First-principles data

## CaAuZn3 (I4mm)
hybrid DFT (HSE06) results
lowest zone-center optical phonon frequency (negative if imaginary): 72.22 1/cm

## SrCd2Sn2 (P21/m)
DFT (PBEsol) results
lowest zone-center optical phonon frequency (negative if imaginary): 26.79 1/cm

## CO2 (Pbcn), at 4.5 gigapascals
vdW-DF3-opt2 results
lowest zone-center optical phonon frequency (negative if imaginary): -34.49 1/cm

## Nb3W (Immm)
PET-OMat-S (machine-learned potential) results
lowest zone-center optical phonon frequency (negative if imaginary): 132.4 1/cm

## Pb2HgSnTe4 (R3m)
PET-OMAD-S (machine-learned potential) results
lowest zone-center optical phonon frequency (negative if imaginary): 36.83 1/cm

## SbGaO3 (Pnma)
PET-OMat-S (machine-learned potential) results
lowest zone-center optical phonon frequency (negative if imaginary): -75.72 1/cm

## 211 MAX phase Hf2AlC
PET-MAD-S 1.6 (machine-learned potential) results
lowest zone-center optical phonon frequency (negative if imaginary): 55.04 1/cm

## Co2Zn2CdSn (Amm2)
MACE-MPA-0 (machine-learned potential) results
lowest zone-center optical phonon frequency (negative if imaginary): 56.53 1/cm

## Ba2CoZnO2S2 (P3m1)
CHGNet 0.3.0 (machine-learned potential) results
lowest zone-center optical phonon frequency (negative if imaginary): 34.57 1/cm

## CoAu2Sn2 (P3m1)
DFT (PBEsol) results
lowest zone-center optical phonon frequency (negative if imaginary): 64.72 1/cm

## NaGaGeSe4 (I-4)
DFT (PBEsol) results
lowest zone-center optical phonon frequency (negative if imaginary): 52.20 1/cm

## SrNa2SiTe4 (I222)
PET-MAD-S 1.6 (machine-learned potential) results
lowest zone-center optical phonon frequency (negative if imaginary): -26.05 1/cm

## MnGa2Al6 (P-62m)
MACE-MPA-0 (machine-learned potential) results
lowest zone-center optical phonon frequency (negative if imaginary): 91.43 1/cm

## C2H2N2S2 (Pbca), at 4.5 gigapascals
rVV10 results
lowest zone-center optical phonon frequency (negative if imaginary): 44.69 1/cm

## Co4PtNi (P-6m2)
DFT (PBEsol) results
lowest zone-center optical phonon frequency (negative if imaginary): 67.41 1/cm

## Mg2ScPd9 (R-3m)
MACE-MPA-0 (machine-learned potential) results
lowest zone-center optical phonon frequency (negative if imaginary): -59.91 1/cm